DFT results

Calculations on BCl3 on AlN(0001) with the top Al atoms 75% OH- and 25% H2O-covered (adsorbed without dissociation, 1.00/nm²) with r2SCAN+rVV10 (remark: the slab has an unscreened polarization field; the surface is metastable, as it has a lower form; a bond of the surface opens) yield a shortest adsorbate–surface B–O distance of 1.35 Å, a shortest hydrogen bond donated by surface O-H groups, H···Cl distance of 2.00 Å and a maximum adsorption-induced B–Cl bond length change of 0.216 Å.